Simulation summary

Fe4BP (P4/mcc, #124) was studied in r2SCAN, where its net magnetization equals 1.60 μB/atom.
Within r2SCAN, TiCrAs (P4/nmm, #129) is found to have a net magnetization of 0.00 μB/atom.
Ti2FeIrSb2 (R3m, #160) was studied in r2SCAN (remark: the magnetic order is undecided), where its net magnetization equals 0.16 μB/atom.
Within r²SCAN+D4, PtIBr (R-3) is found to have a net magnetization of 0.00 μB/atom.